DFT results

[GGA-PBEsol] Zr4AlB7 in P-6m2 (remark: doubtful: the cell and its end members may not have kept one structure): mixing enthalpy with respect to P6/mmm ZrB2 and P6/mmm ZrAl2 = 162.5 meV per atom
[PET-OMAD-S (machine-learned potential)] elpasolite caesium silver bismuth bromide, at p = 6 GPa: volume per atom = 30.1 A^3/atom
[GW (G0W0 from r2SCAN)] Zn2GeSiN4 in I-4: calculated lowest direct bandgap = 4.211 eV
[PET-OMAD-S (machine-learned potential)] C3 Si1 Ti1 V1 in #156, +3.6% shear, axes [11-20] and [1-100]: energy relative to the unstrained structure = 4.394 meV per atom, shear stress τ = 3.442 GPa
[HISS] MgBi4O8 in P-1, +2% biaxial strain in the (001) plane: volume per atom = 15.4 A^3/atom
[r²SCAN] Ca2 Mg1 Pd2 in #71, +2.4% biaxial strain parallel to (001): DOS within ~0.2 eV of E_F = 0.406 states/eV per atom, energy relative to the unstrained structure = 8.987 meV per atom, average in-plane stress (tensile positive) = 2.592 GPa
[LDA] Br2 O2 Pb2 Zn1 in #12: lowest optical-branch frequency at the BZ center (negative for an imaginary mode) = 61.61 cm^-1
[HSE06] In3 Pd2 in #164, -2.4% biaxial strain parallel to (0001): calculated energy band gap = 0.00 eV
[LDA] Mo5 Ta2 Ti1 in #139 (remark: doubtful: the average over energy may be far from the value at the Fermi level itself, and can even change the other way): DOS within ~0.2 eV of E_F = 0.762 states/eV per atom
[RPA@r2SCAN] Ag2 Au4 Cd1 Zn1 in #139: formation enthalpy = -0.12 eV/atom
[PET-OMat-S (machine-learned potential)] CrMoIr8 in P4/m: stiffness matrix element C44 = 245.0 GPa, ν_H = 0.248, isotropic aggregate V_P = 5.441 km/s, transverse acoustic velocity v_T in polycrystalline form = 3.149 km/s, Debye temperature (elastic) = 428.5 K
[GGA-PBEsol] Ag2 Ba2 O3 S1 in #69: bulk modulus K = 78 GPa